formula, symmetry, system, method, remark, result, experimental value
CoAs2, P-1, "neutral As vacancy (site 2 of 2), 36-atom cell, Co-rich", revPBE, doubtful: it includes the strain energy of another functional's geometry, energy of formation 2.26 eV, -
InAlSb₂ (112̄0) surface, R3m, 4.5 Å film, r2SCAN, doubtful: it includes the strain energy of another functional's geometry, specific surface energy 0.44 J/m^2, -
TiMn₂Sn (1 0 0) surface, Ama2, 8.8 Å film, PW91, doubtful, net magnetization 0.81 μB per atom, -
chalcopyrite-type ZGP, -, "neutral P vacancy (VP), 32-atom cell, from the pure elements", BLYP, doubtful: it includes the strain energy of another functional's geometry, energy of formation 1.46 eV, -
tantalum(V) oxide (0 1 0) surface, Cmmm, 19.5 Å film, r2SCAN, -, EA 4.53 eV, Ta2O5 (phase not stated): electron affinity 3.3 eV
Sr-122 (1 0 1) surface, I4/mmm, 11.3 Å film, PBEsol, doubtful: it includes the strain energy of another functional's geometry, specific surface energy 1.46 J/m^2, -
YBiI₆, R3, "nanosheet, 1 layer", HSE06@PBE, -, EA 3.14 eV, -
Hf₃CN₂, C2/c, "O-for-N substitution (ON) (site 1 of 2), 1 in 12", SevenNet-l3i5 (machine-learned potential), -, ΔE_sub -1.09 eV, -
CaPbMg₄S₆O₂₄, P3̄, -, SevenNet-l3i5 (machine-learned potential), -, V/N 13.3 Å3/atom, -
CuAu-ordered Ga2AsSb, P-4m2, -, revPBE+D3(BJ), -, Γ-point frequency of the computational cell's topmost phonon branch 263.2 cm^-1, -
Ru4GeSi3, R3, "In substituting for Ge, 1 in 4", revTPSS, -, calculated gap between the highest occupied and lowest unoccupied levels 0.000 eV, -
Hf2TiCN2, P3m1, "P substituting for C, 1 in 4", r2SCAN, -, lattice parameter a 3.224 angstrom; cell length c 7.759 angstrom; average distance from the dopant site to its 6 nearest neighbors 2.398 angstrom; ΔV/V (per-atom volumes) 3.959 %, -